Mo₃TiSi₈ (Pm, No. 6) was studied in r2SCAN, where its electronic DOS in a window of about ±0.4 eV centered on the Fermi energy equals 0.322 states/eV per atom. MnCaO₂ (P4/mmm, No. 123) was studied in r2SCAN-L (remark: not the ground state), where its electronic DOS in a window of about ±0.2 eV centered on the Fermi energy equals 0.234 states/eV per atom, its average vF equals 3.352 10⁵ m/s, its spin polarization around the Fermi energy equals -25.54 % and its maximum local spin moment equals 3.230 μB.